Simulation summary

Q: What does PBE give for tetragonal InGaBi2 in P4/mmm?
A: The density of states within about 0.2 eV of the Fermi level is 0.553 states/eV per atom and the mean Fermi velocity is 9.375 10⁵ m/s.